Simulation summary

Mg₂O₈Pd₃ (C2/m), at 300 K by r2SCAN -> upper cut-off frequency enclosing 50% of the integrated spectral thermal conductivity κ(ω) 75 1/cm, upper cut-off frequency enclosing 90% of the integrated spectral thermal conductivity κ(ω) 180 1/cm
molybdenum(III) bromide (MoBr₃) (P6₃/mcm), at 300 K by r²SCAN+U+rVV10 -> upper cut-off frequency enclosing 50% of the integrated spectral thermal conductivity κ(ω) 39 1/cm, upper cut-off frequency enclosing 90% of the integrated spectral thermal conductivity κ(ω) 209 1/cm
AlO₃Sb (R3̄), at 600 K by r²SCAN+rVV10 -> upper cut-off frequency enclosing 50% of the integrated spectral thermal conductivity κ(ω) 52 1/cm, upper cut-off frequency enclosing 90% of the integrated spectral thermal conductivity κ(ω) 223 1/cm
Na2Cr2TiS6 (C2/m), at 300 K by r2SCAN -> upper cut-off frequency enclosing 50% of the integrated spectral thermal conductivity κ(ω) 70 1/cm, upper cut-off frequency enclosing 90% of the integrated spectral thermal conductivity κ(ω) 170 1/cm
BaO₅PtSm₂ (P4/mbm), at 300 K by r2SCAN -> upper cut-off frequency enclosing 50% of the integrated spectral thermal conductivity κ(ω) 62 1/cm, upper cut-off frequency enclosing 90% of the integrated spectral thermal conductivity κ(ω) 298 1/cm
MgSe₅Zn₄ (P3m1), at 300 K by r2SCAN -> upper cut-off frequency enclosing 50% of the integrated spectral thermal conductivity κ(ω) 48 1/cm, upper cut-off frequency enclosing 90% of the integrated spectral thermal conductivity κ(ω) 95 1/cm
CaF2-type nickel disilicide, at 300 K by r2SCAN -> upper cut-off frequency enclosing 50% of the integrated spectral thermal conductivity κ(ω) 141 1/cm, upper cut-off frequency enclosing 90% of the integrated spectral thermal conductivity κ(ω) 293 1/cm
La2ZrO5 (Pnma), at 300 K by r2SCAN -> upper cut-off frequency enclosing 50% of the integrated spectral thermal conductivity κ(ω) 48 1/cm, upper cut-off frequency enclosing 90% of the integrated spectral thermal conductivity κ(ω) 348 1/cm